Relaxed structures from a DFT study of interstitial O near the interface of amorphous Al2O3 on monolayer MoS2

They can include metastable forms and reference structures, such as a clean host or a free molecule. Learned potentials proposed many of the starting structures, and made any amorphous part.

A periodic cell (Al60H8Mo16O95S32, charge +2), relaxed in r2SCAN+rVV10:
211
Lattice="12.6898 0 0 0 10.9897 0 0 0 19.6064" pbc="T T T"
S 3.723 1.492 1.612
S 6.9 1.493 1.604
S 10.07 1.476 1.609
S 5.309 4.237 1.605
S 8.469 4.247 1.598
S 2.144 4.25 1.628
S 0.557 7.004 1.607
S 3.735 6.984 1.6
S 6.899 6.982 1.608
S 10.062 7.003 1.615
S 2.149 9.735 1.617
S 5.316 9.732 1.599
S 8.485 9.732 1.608
S 11.637 9.734 1.637
S 0.539 1.495 1.686
S 11.666 4.248 1.657
Mo 2.148 0.569 3.183
Mo 5.317 0.572 3.16
Mo 8.479 0.569 3.166
Mo 11.648 0.571 3.194
Mo 0.585 3.323 3.215
Mo 3.733 3.328 3.175
Mo 6.895 3.327 3.166
Mo 10.031 3.312 3.161
Mo 2.146 6.088 3.166
Mo 5.313 6.064 3.166
Mo 8.484 6.069 3.169
Mo 11.655 6.122 3.182
Mo 0.555 8.825 3.172
Mo 3.737 8.812 3.16
Mo 6.9 8.819 3.161
Mo 10.059 8.824 3.188
S 11.625 4.253 4.626
S 3.743 1.48 4.718
S 6.893 1.49 4.726
S 10.055 1.489 4.723
S 5.317 4.237 4.73
S 8.469 4.239 4.734
S 2.168 4.275 4.734
S 0.57 7.009 4.736
S 3.736 6.99 4.727
S 6.894 6.989 4.721
S 10.057 7 4.738
S 2.154 9.714 4.718
S 5.316 9.732 4.72
S 8.468 9.737 4.737
S 11.657 9.731 4.746
S 0.562 1.479 4.758
O 11.502 4.193 6.143
H 8.271 7.216 6.827
H 3.062 0.227 7.036
H 9.012 1.878 7.005
O 2.419 2.678 7.301
H 3.416 2.384 7.363
O 2.267 0.013 7.539
O 4.841 2.206 7.715
O 11.691 6.55 7.711
O 8.528 6.988 7.732
O 10.481 9.121 7.749
O 9.471 1.892 7.849
Al 12.146 4.778 7.82
O 1.159 5.436 7.831
O 12.257 0.64 7.911
O 6.807 4.661 7.939
O 4.044 5.008 7.912
O 0.61 8.922 7.881
Al 1.238 1.522 8.123
Al 2.427 4.263 8.121
O 0.064 3.018 8.153
Al 10.243 7.489 8.209
O 4.921 10.123 8.171
Al 11.23 2.107 8.255
Al 5.399 3.77 8.323
Al 0.684 7.149 8.267
O 2.718 7.698 8.273
Al 11.884 9.92 8.297
Al 2.251 9.413 8.405
O 5.691 7.27 8.499
Al 5.323 0.779 8.627
Al 7.166 6.172 8.621
Al 4.031 6.606 8.693
O 10.651 4.3 8.783
O 6.914 1.272 9.192
Al 5.617 8.905 9.205
Al 8.655 1.595 9.486
O 1.944 1.432 9.769
O 2.677 4.007 9.815
O 10.711 1.94 9.931
O 11.588 4.602 9.938
O 10.082 7.124 9.911
O 0.191 7.282 10
O 5.384 3.62 10.146
O 2.045 9.807 10.14
O 11.965 9.963 10.107
O 9.287 0.074 10.192
O 4.695 0.818 10.341
O 6.886 9.411 10.275
O 7.504 6.26 10.37
O 3.783 6.288 10.457
O 8.056 2.693 10.748
O 4.591 8.737 10.651
Al 3.018 0.238 10.814
Al 11.482 6.374 10.79
Al 10.987 0.237 10.889
Al 6.22 2.04 10.859
Al 2.094 2.789 10.905
Al 0.506 8.846 10.902
Al 11.697 2.96 11.012
Al 4.075 4.57 10.958
Al 8.193 10.142 11.154
Al 8.875 7.143 11.331
Al 3.456 7.721 11.533
O 12.263 1.266 11.605
O 0.603 3.395 11.667
Al 5.613 9.956 11.691
O 9.138 8.823 11.842
Al 6.722 5.713 11.855
O 6.969 0.271 11.969
O 1.774 8.046 12.021
O 10.162 6.218 12.13
O 2.424 1.398 12.181
Al 8.776 3.22 12.223
O 10.528 3.531 12.227
O 3.082 3.73 12.171
O 12.487 5.702 12.267
O 12.039 8.381 12.337
O 3.91 10.363 12.305
O 5.141 5.159 12.419
O 5.806 2.364 12.622
O 10.469 10.763 12.602
O 7.563 4.385 12.739
O 7.683 6.854 12.802
Al 0.686 1.486 12.948
Al 0.939 4.423 13.1
Al 0.605 7.143 13.059
Al 10.517 9.037 13.066
Al 10.901 5.02 13.188
O 4.081 7.363 13.186
O 6.238 9.104 13.151
O 8.756 1.838 13.284
Al 7.004 1.277 13.629
Al 3.224 2.689 13.614
O 1.946 5.786 13.594
Al 3.056 10.867 13.717
Al 10.26 1.06 13.761
Al 5.992 3.833 13.766
O 1.288 10.964 13.808
Al 3.749 5.728 13.866
O 1.441 2.876 14.052
Al 4.906 8.567 14.14
O 11.946 1.564 14.187
Al 8.003 5.775 14.162
O 12.193 4.43 14.383
O 9.54 4.834 14.351
O 4.204 3.966 14.473
O 9.449 8.541 14.52
O 3.725 1.271 14.59
O 12.429 7.114 14.659
O 6.434 5.293 14.826
Al 7.481 9.168 14.754
O 6.956 10.926 14.819
O 6.77 2.624 14.854
O 3.595 9.584 14.865
O 11.656 9.743 14.956
Al 0.196 10.958 15.171
O 9.749 0.465 15.286
Al 12.495 2.841 15.455
O 5.998 8.326 15.485
O 3.723 6.079 15.648
O 8.289 6.56 15.824
Al 12.579 5.664 15.852
Al 9.863 7.237 15.961
Al 12.536 8.359 15.981
Al 9.758 4.386 16.081
Al 10.062 9.856 16.079
O 1.104 9.625 16.239
O 0.484 1.321 16.315
Al 4.052 1.418 16.347
O 10.715 2.89 16.279
Al 4.177 4.455 16.378
O 10.848 5.764 16.409
O 8.268 9.614 16.437
Al 2.852 9.58 16.458
Al 6.895 2.749 16.627
O 0.562 4.127 16.575
Al 6.913 5.492 16.633
Al 7.055 0.02 16.667
Al 9.79 1.442 16.744
O 3.224 2.93 16.695
O 8.194 4.138 16.824
O 0.94 6.94 16.752
O 10.896 8.362 16.811
O 5.685 1.294 16.888
O 5.737 4.082 17.028
Al 2.686 6.677 16.976
O 2.991 0.211 17.19
O 8.098 1.459 17.184
Al 5.521 8.121 17.173
O 3.607 8.211 17.289
O 10.576 0.053 17.527
Al 1.936 3.748 17.582
Al 1.366 0.784 17.728
O 6.168 6.659 17.697
O 5.964 9.801 17.716
O 2.93 5.155 17.82
H 11.313 10.92 18.151
H 5.416 10.266 18.358
O 1.532 2.36 18.62
O 0.39 10.825 18.785
H 0.524 9.887 18.93
H 1.065 2.359 19.475

A periodic cell (Al60H8Mo16O95S32, charge +1, net moment 1 μB), relaxed in r2SCAN+rVV10:
211
Lattice="12.6898 0 0 0 10.9897 0 0 0 19.6064" pbc="T T T"
S 3.486 1.571 1.518
S 6.652 1.565 1.505
S 9.828 1.567 1.519
S 1.887 4.322 1.548
S 5.06 4.32 1.509
S 8.237 4.321 1.506
S 11.42 4.319 1.512
S 0.315 7.067 1.502
S 3.491 7.064 1.513
S 6.654 7.065 1.516
S 9.819 7.073 1.509
S 1.918 9.807 1.533
S 5.072 9.807 1.52
S 8.238 9.807 1.514
S 11.396 9.815 1.523
S 0.291 1.586 1.587
Mo 11.405 0.645 3.09
Mo 1.904 0.658 3.078
Mo 5.07 0.654 3.071
Mo 8.233 0.65 3.065
Mo 0.3 3.423 3.112
Mo 3.484 3.404 3.079
Mo 6.649 3.4 3.058
Mo 9.825 3.41 3.064
Mo 5.072 6.146 3.071
Mo 1.902 6.158 3.07
Mo 8.238 6.151 3.069
Mo 11.41 6.159 3.058
Mo 0.3 8.895 3.059
Mo 3.498 8.885 3.078
Mo 6.658 8.893 3.076
Mo 9.823 8.898 3.077
S 0.311 1.572 4.645
S 3.494 1.568 4.624
S 6.654 1.573 4.623
S 9.815 1.576 4.617
S 1.906 4.339 4.641
S 5.075 4.314 4.628
S 8.228 4.312 4.608
S 11.391 4.348 4.612
S 0.31 7.071 4.615
S 3.492 7.058 4.635
S 6.656 7.061 4.633
S 9.828 7.068 4.62
S 1.891 9.792 4.594
S 5.076 9.814 4.633
S 8.239 9.814 4.632
S 11.414 9.8 4.633
H 1.918 10.627 6.603
H 9.142 1.757 7.023
H 3.266 2.366 7.309
O 11.496 3.54 7.292
O 2.294 2.671 7.351
H 8.414 4.796 7.394
O 9.215 5.389 7.355
O 2.321 10.933 7.428
O 11.73 6.644 7.692
O 8.607 6.713 7.695
O 10.563 9.173 7.671
O 12.394 0.664 7.826
O 4.778 2.089 7.768
O 9.538 1.702 7.897
O 0.786 8.944 7.864
O 6.722 4.613 8.016
O 3.917 4.838 8.109
Al 12.043 4.944 8.109
O 1.125 5.383 8.063
Al 1.39 1.34 8.218
Al 11.349 2.086 8.201
Al 10.285 7.561 8.195
Al 12.023 9.907 8.233
Al 0.818 7.19 8.311
O 2.767 7.625 8.318
Al 5.306 3.65 8.41
Al 2.253 4.098 8.464
Al 2.559 9.428 8.482
O 4.583 9.947 8.451
O 5.643 7.199 8.601
Al 5.213 0.664 8.703
Al 7.113 6.15 8.676
Al 3.983 6.465 8.784
O 6.888 1.123 9.123
O 0.514 2.772 9.192
Al 8.609 1.453 9.42
Al 5.556 8.792 9.403
O 2.407 1.143 9.657
O 11.609 4.881 9.846
O 10.143 7.28 9.91
O 10.898 1.984 9.953
O 0.286 7.358 10.016
O 12.049 9.942 10.016
O 9.406 0.079 10.191
O 5.306 3.447 10.2
O 2.659 3.793 10.154
O 2.203 9.698 10.249
O 6.94 9.384 10.259
O 7.609 6.261 10.36
O 4.906 0.607 10.51
O 3.737 6.202 10.537
Al 1.635 2.415 10.645
O 8.061 2.619 10.657
Al 11.79 3.341 10.701
Al 11.245 0.326 10.829
Al 11.572 6.455 10.764
Al 6.247 1.972 10.879
O 4.694 8.609 10.924
Al 0.621 8.896 10.924
Al 3.175 0.197 10.963
Al 4.024 4.488 11.124
Al 8.278 10.144 11.118
Al 8.976 7.202 11.348
O 0.195 0.951 11.392
Al 3.465 7.591 11.665
O 0.52 3.282 11.835
Al 6.863 5.676 11.839
Al 5.674 9.988 11.792
O 9.214 8.884 11.885
O 7.096 0.215 12.023
O 2.641 1.709 12.144
Al 8.867 3.178 12.093
O 10.583 3.591 12.052
O 10.278 6.275 12.111
O 1.807 7.979 12.157
O 5.344 5.008 12.313
O 12.609 5.746 12.259
O 12.097 8.467 12.331
O 3.958 10.406 12.441
O 10.679 10.884 12.522
O 5.908 2.327 12.644
O 2.905 4.42 12.649
O 7.736 4.369 12.715
O 7.784 6.852 12.785
Al 0.792 1.576 12.921
Al 1.036 4.471 13.101
Al 10.979 4.997 13.118
Al 0.505 7.213 13.146
Al 10.608 9.168 13.071
O 8.854 1.856 13.231
O 6.244 9.058 13.225
O 4.051 7.163 13.347
Al 7.118 1.29 13.648
Al 3.242 2.743 13.628
Al 10.352 1.102 13.731
Al 6.119 3.861 13.716
O 1.451 0.07 13.808
Al 3.188 10.858 13.897
Al 3.418 5.629 14.043
O 12.04 1.591 14.098
O 1.51 2.896 14.143
Al 8.143 5.782 14.148
O 1.594 5.917 14.161
Al 4.951 8.421 14.206
O 12.217 4.392 14.321
O 9.676 4.864 14.34
O 4.366 3.924 14.506
O 9.505 8.689 14.506
O 3.776 1.333 14.681
O 12.136 7.194 14.679
O 6.585 5.299 14.842
Al 7.53 9.179 14.789
O 6.991 10.945 14.832
O 6.906 2.66 14.851
O 11.752 9.788 14.908
O 3.686 9.522 14.957
Al 0.284 0.014 15.109
O 9.82 0.475 15.24
Al 12.63 2.879 15.398
O 6.068 8.276 15.539
Al 0.1 5.689 15.679
O 8.496 6.619 15.765
Al 10.161 7.179 15.797
O 3.675 5.901 15.851
Al 12.58 8.421 15.998
Al 9.953 4.398 16.063
Al 10.069 9.845 16.053
O 10.844 2.868 16.245
O 0.539 1.339 16.273
Al 4.467 4.369 16.272
O 1.169 9.692 16.26
Al 4.122 1.477 16.433
O 11.054 5.725 16.426
O 0.719 4.16 16.493
Al 2.914 9.562 16.538
O 8.288 9.666 16.466
Al 7.065 2.799 16.617
Al 7.134 5.557 16.634
O 1.012 7.055 16.636
Al 7.11 0.064 16.675
Al 9.891 1.449 16.702
O 8.381 4.178 16.811
O 10.947 8.403 16.797
O 5.776 1.358 16.914
O 3.397 3.053 16.852
O 5.95 4.133 17.088
Al 2.676 6.653 17.149
O 3.055 0.237 17.23
O 8.203 1.485 17.173
Al 5.614 8.123 17.23
O 3.677 8.182 17.361
O 10.617 0.054 17.508
Al 2.003 3.857 17.64
Al 1.392 0.802 17.691
O 6.366 6.696 17.728
O 5.992 9.836 17.729
H 11.38 10.931 18.101
O 2.635 5.329 18.254
H 5.422 10.303 18.35
O 1.543 2.385 18.577
H 0.484 9.901 18.803
O 0.41 10.857 18.768
H 0.977 2.408 19.366

A periodic cell (Al60H8Mo16O95S32, charge +1, net moment 1 μB), relaxed in r2SCAN+rVV10:
211
Lattice="12.6898 0 0 0 10.9897 0 0 0 19.6064" pbc="T T T"
S 3.602 1.553 1.536
S 6.77 1.554 1.541
S 9.939 1.551 1.548
S 5.183 4.296 1.537
S 8.352 4.299 1.542
S 11.533 4.297 1.536
S 0.427 7.044 1.518
S 3.609 7.039 1.528
S 6.77 7.045 1.541
S 9.932 7.055 1.537
S 2.027 9.788 1.541
S 5.191 9.791 1.539
S 8.353 9.796 1.542
S 11.502 9.797 1.546
S 0.402 1.565 1.609
S 2.006 4.3 1.564
Mo 2.018 0.637 3.094
Mo 5.183 0.636 3.094
Mo 8.349 0.635 3.1
Mo 11.517 0.628 3.115
Mo 0.42 3.403 3.131
Mo 3.6 3.384 3.101
Mo 6.766 3.385 3.1
Mo 9.944 3.391 3.097
Mo 2.017 6.138 3.085
Mo 5.184 6.124 3.095
Mo 8.352 6.129 3.094
Mo 11.528 6.137 3.079
Mo 0.411 8.873 3.074
Mo 3.612 8.864 3.089
Mo 6.773 8.878 3.098
Mo 9.934 8.883 3.104
S 3.603 1.545 4.643
S 11.518 4.328 4.636
S 9.946 7.048 4.642
S 0.427 7.051 4.634
S 2.005 9.767 4.601
S 0.428 1.551 4.664
S 6.764 1.552 4.657
S 9.936 1.558 4.652
S 2.023 4.323 4.659
S 5.183 4.296 4.657
S 8.354 4.299 4.655
S 3.603 7.041 4.651
S 6.766 7.044 4.653
S 5.185 9.793 4.651
S 8.352 9.795 4.662
S 11.53 9.781 4.656
H 1.921 10.591 6.585
H 8.521 6.686 6.756
H 9.171 2.305 7.214
H 3.237 2.344 7.272
O 2.26 2.645 7.299
O 11.355 3.588 7.336
O 2.312 10.905 7.413
O 4.715 2.033 7.732
O 11.633 6.647 7.701
O 8.554 6.823 7.713
O 10.528 9.196 7.684
O 12.367 0.676 7.825
O 6.553 4.589 7.794
O 0.748 8.945 7.847
O 9.518 1.761 7.929
O 1.055 5.385 8.045
O 3.801 4.796 8.079
Al 11.988 4.965 8.127
Al 1.382 1.317 8.178
Al 10.214 7.596 8.231
Al 11.997 9.919 8.227
Al 11.363 2.122 8.252
Al 5.21 3.624 8.334
Al 0.78 7.195 8.296
O 2.713 7.603 8.284
O 4.571 9.898 8.448
Al 2.144 4.053 8.459
Al 7.073 6.052 8.518
O 5.58 7.138 8.538
Al 2.553 9.404 8.468
Al 5.173 0.628 8.686
Al 3.924 6.425 8.733
O 6.834 1.129 9.113
O 0.512 2.793 9.109
Al 8.541 1.465 9.402
Al 5.565 8.723 9.387
O 2.371 1.132 9.635
O 11.566 4.911 9.867
O 10.95 2.003 10.013
O 10.125 7.317 9.95
O 0.263 7.371 10.005
O 12.033 9.955 10.012
O 5.241 3.432 10.139
O 9.384 0.125 10.185
O 2.589 3.776 10.152
O 7.669 5.426 10.163
O 2.192 9.686 10.23
O 7.476 6.975 10.293
O 6.908 9.432 10.262
O 4.865 0.599 10.493
O 3.688 6.191 10.497
Al 1.567 2.383 10.625
O 8.01 2.629 10.656
Al 11.26 0.348 10.835
Al 11.713 3.409 10.764
Al 11.559 6.491 10.779
Al 3.142 0.194 10.948
Al 6.18 1.984 10.852
O 4.692 8.58 10.911
Al 0.613 8.906 10.914
Al 3.978 4.481 11.081
Al 8.254 10.198 11.124
O 0.25 0.932 11.375
Al 9.016 7.333 11.423
Al 3.451 7.571 11.639
O 0.467 3.276 11.831
Al 6.862 5.641 11.779
Al 5.651 9.979 11.763
O 7.05 0.237 12.025
O 9.212 8.99 11.955
O 2.624 1.712 12.136
Al 8.81 3.184 12.097
O 10.513 3.646 12.081
O 1.798 7.973 12.139
O 12.597 5.751 12.25
O 10.291 6.351 12.154
O 5.326 5.015 12.254
O 12.098 8.493 12.329
O 3.933 10.393 12.424
O 10.708 10.938 12.523
O 5.846 2.343 12.626
O 2.878 4.431 12.63
O 7.795 6.808 12.734
O 7.69 4.356 12.761
Al 0.786 1.581 12.922
Al 1.015 4.476 13.089
Al 10.95 5.044 13.143
Al 0.499 7.221 13.136
Al 10.657 9.238 13.139
O 8.814 1.859 13.23
O 6.232 9.054 13.212
O 4.032 7.159 13.331
Al 7.062 1.303 13.635
Al 3.228 2.754 13.6
Al 10.327 1.139 13.73
Al 6.075 3.879 13.698
O 1.433 0.082 13.813
Al 3.172 10.87 13.878
Al 3.387 5.638 14.033
O 12.021 1.615 14.091
O 1.494 2.909 14.131
Al 8.097 5.771 14.143
O 1.57 5.923 14.154
Al 4.923 8.427 14.185
O 12.192 4.407 14.319
O 9.647 4.892 14.353
O 4.333 3.947 14.486
O 9.483 8.698 14.526
O 3.762 1.346 14.662
O 12.118 7.2 14.662
O 6.849 2.672 14.841
O 6.53 5.323 14.838
Al 7.489 9.198 14.784
O 11.727 9.79 14.848
O 6.951 10.961 14.827
O 3.654 9.528 14.939
Al 0.255 0.022 15.1
O 9.807 0.483 15.235
Al 12.607 2.892 15.392
O 6.03 8.296 15.531
Al 0.072 5.7 15.673
O 3.642 5.915 15.844
O 8.446 6.637 15.756
Al 10.111 7.2 15.786
Al 12.551 8.42 15.98
Al 9.922 4.418 16.07
Al 10.019 9.856 16.062
O 10.811 2.884 16.238
O 1.124 9.7 16.243
O 0.5 1.347 16.271
Al 4.442 4.385 16.254
Al 4.091 1.492 16.416
O 11.02 5.751 16.422
O 0.688 4.171 16.49
Al 2.875 9.574 16.516
O 8.246 9.686 16.467
Al 7.029 2.817 16.605
Al 7.092 5.579 16.628
O 0.981 7.065 16.628
Al 7.068 0.084 16.67
Al 9.861 1.464 16.696
O 3.368 3.07 16.831
O 8.343 4.197 16.801
O 10.923 8.425 16.78
O 5.741 1.376 16.914
O 5.916 4.15 17.084
Al 2.645 6.666 17.142
O 3.02 0.249 17.205
O 8.172 1.503 17.155
Al 5.571 8.142 17.221
O 3.637 8.2 17.351
O 10.586 0.065 17.504
Al 1.98 3.872 17.631
Al 1.364 0.818 17.686
O 6.323 6.717 17.724
O 5.949 9.855 17.72
H 11.342 10.937 18.104
O 2.6 5.345 18.252
H 5.376 10.323 18.337
O 1.528 2.398 18.568
H 0.477 9.906 18.8
O 0.404 10.862 18.772
H 1.003 2.414 19.385

A periodic cell (Al60H8Mo16O95S32, charge +1, net moment 1 μB), relaxed in r2SCAN+rVV10:
211
Lattice="12.6898 0 0 0 10.9897 0 0 0 19.6064" pbc="T T T"
S 3.58 1.565 1.533
S 6.747 1.566 1.537
S 9.916 1.563 1.544
S 5.16 4.309 1.534
S 8.329 4.311 1.538
S 11.51 4.309 1.532
S 0.405 7.056 1.515
S 3.586 7.051 1.526
S 6.747 7.057 1.539
S 9.909 7.067 1.533
S 2.005 9.799 1.54
S 5.168 9.803 1.537
S 8.33 9.808 1.538
S 11.479 9.809 1.543
S 0.38 1.577 1.604
S 1.983 4.311 1.561
Mo 1.996 0.649 3.09
Mo 5.161 0.648 3.091
Mo 8.326 0.647 3.097
Mo 11.494 0.64 3.111
Mo 0.397 3.415 3.128
Mo 3.577 3.396 3.098
Mo 6.743 3.397 3.097
Mo 9.921 3.403 3.093
Mo 1.994 6.15 3.083
Mo 5.162 6.136 3.092
Mo 8.329 6.142 3.091
Mo 11.506 6.149 3.075
Mo 0.388 8.885 3.071
Mo 3.589 8.876 3.087
Mo 6.751 8.89 3.095
Mo 9.912 8.895 3.101
S 3.581 1.557 4.639
S 9.913 1.57 4.647
S 11.494 4.34 4.633
S 0.403 7.063 4.631
S 3.58 7.052 4.649
S 9.924 7.061 4.638
S 1.981 9.779 4.599
S 5.162 9.806 4.649
S 0.405 1.563 4.661
S 6.742 1.565 4.654
S 1.999 4.334 4.656
S 5.16 4.308 4.654
S 8.331 4.311 4.652
S 6.744 7.056 4.651
S 8.329 9.808 4.659
S 11.507 9.793 4.652
H 1.929 10.589 6.585
H 8.532 6.68 6.756
H 9.18 2.292 7.21
H 3.244 2.342 7.272
O 2.267 2.643 7.3
O 11.365 3.584 7.335
O 2.321 10.901 7.413
O 4.722 2.03 7.733
O 11.639 6.644 7.701
O 8.561 6.819 7.713
O 10.535 9.193 7.686
O 12.375 0.672 7.826
O 6.559 4.587 7.794
O 0.755 8.942 7.847
O 9.527 1.756 7.929
O 1.062 5.382 8.046
O 3.808 4.793 8.08
Al 11.996 4.962 8.126
Al 1.39 1.314 8.178
Al 10.221 7.593 8.232
Al 12.005 9.916 8.228
Al 11.371 2.119 8.252
Al 5.217 3.621 8.335
Al 0.788 7.192 8.296
O 2.721 7.599 8.286
O 4.579 9.894 8.449
Al 2.151 4.049 8.46
Al 7.08 6.049 8.518
O 5.588 7.135 8.539
Al 2.561 9.401 8.469
Al 5.181 0.625 8.687
Al 3.932 6.421 8.734
O 6.843 1.125 9.113
O 0.52 2.79 9.11
Al 8.549 1.462 9.403
Al 5.573 8.719 9.388
O 2.38 1.129 9.636
O 11.574 4.907 9.867
O 10.958 2 10.013
O 10.132 7.313 9.951
O 0.27 7.368 10.006
O 12.041 9.952 10.013
O 5.249 3.429 10.14
O 9.392 0.122 10.186
O 2.597 3.773 10.153
O 7.676 5.423 10.163
O 2.199 9.683 10.231
O 7.484 6.971 10.293
O 6.915 9.428 10.263
O 4.873 0.596 10.493
O 3.695 6.187 10.498
Al 1.575 2.38 10.626
O 8.018 2.626 10.656
Al 11.267 0.345 10.835
Al 11.721 3.406 10.764
Al 11.566 6.487 10.779
Al 3.15 0.19 10.949
Al 6.188 1.981 10.853
O 4.699 8.576 10.912
Al 0.621 8.903 10.915
Al 3.986 4.477 11.082
Al 8.262 10.195 11.125
O 0.258 0.93 11.376
Al 9.024 7.33 11.424
Al 3.459 7.567 11.64
O 0.475 3.273 11.831
Al 6.87 5.637 11.779
Al 5.659 9.975 11.764
O 7.058 0.234 12.025
O 9.22 8.987 11.956
O 2.631 1.709 12.137
Al 8.818 3.18 12.098
O 10.521 3.643 12.081
O 1.806 7.97 12.14
O 10.299 6.347 12.154
O 5.333 5.011 12.254
O 12.604 5.748 12.25
O 12.106 8.49 12.33
O 3.941 10.39 12.425
O 10.716 10.935 12.524
O 5.854 2.34 12.627
O 2.885 4.428 12.631
O 7.802 6.805 12.734
O 7.698 4.353 12.762
Al 0.794 1.577 12.922
Al 1.023 4.473 13.09
Al 10.958 5.04 13.144
Al 0.506 7.218 13.137
Al 10.665 9.234 13.14
O 8.821 1.856 13.231
O 6.24 9.05 13.213
O 4.039 7.156 13.332
Al 7.07 1.299 13.636
Al 3.236 2.751 13.601
Al 10.335 1.136 13.731
Al 6.083 3.876 13.699
O 1.441 0.079 13.814
Al 3.179 10.867 13.879
Al 3.395 5.634 14.034
O 12.029 1.612 14.091
O 1.501 2.906 14.132
Al 8.104 5.768 14.143
O 1.577 5.92 14.155
Al 4.93 8.424 14.186
O 12.2 4.404 14.32
O 9.654 4.889 14.353
O 4.34 3.944 14.488
O 9.491 8.694 14.527
O 3.769 1.342 14.664
O 12.125 7.197 14.663
O 6.857 2.669 14.842
O 6.538 5.32 14.838
Al 7.497 9.195 14.785
O 11.735 9.786 14.849
O 6.958 10.957 14.828
O 3.662 9.525 14.94
Al 0.263 0.019 15.1
O 9.815 0.48 15.235
Al 12.614 2.889 15.392
O 6.037 8.292 15.532
Al 0.079 5.697 15.674
O 3.649 5.911 15.845
O 8.454 6.634 15.756
Al 10.119 7.197 15.787
Al 12.559 8.417 15.981
Al 9.93 4.415 16.07
Al 10.026 9.852 16.063
O 10.818 2.88 16.239
O 1.132 9.697 16.244
O 0.508 1.344 16.271
Al 4.448 4.381 16.255
Al 4.098 1.489 16.417
O 11.027 5.748 16.423
O 0.695 4.168 16.491
Al 2.882 9.571 16.517
O 8.253 9.683 16.468
Al 7.036 2.813 16.606
Al 7.099 5.576 16.628
O 0.988 7.061 16.629
Al 7.075 0.08 16.671
Al 9.869 1.46 16.696
O 3.374 3.067 16.833
O 8.351 4.193 16.802
O 10.931 8.421 16.781
O 5.748 1.373 16.915
O 5.923 4.146 17.084
Al 2.653 6.662 17.143
O 3.026 0.246 17.207
O 8.179 1.499 17.156
Al 5.579 8.138 17.222
O 3.644 8.197 17.352
O 10.592 0.061 17.506
Al 1.986 3.869 17.632
Al 1.37 0.815 17.686
O 6.331 6.713 17.725
O 5.957 9.851 17.722
H 11.351 10.935 18.102
O 2.608 5.341 18.252
H 5.384 10.319 18.339
O 1.534 2.395 18.57
H 0.48 9.907 18.804
O 0.403 10.863 18.77
H 1.003 2.411 19.384
